Simulation summary

Fe₄CoAl₅ (P4/mmm, no. 123), neutral aluminum vacancy (site 2 of 3), 40 atoms/cell
functional: PBEsol
spin polarization near the Fermi level: -49.68 %
total spin moment per cell: 13.49 μB
largest atomic spin magnetic moment: 1.560 μB

CoPd (Pmma, no. 51)
functional: PBEsol
spin polarization near the Fermi level: -74.24 %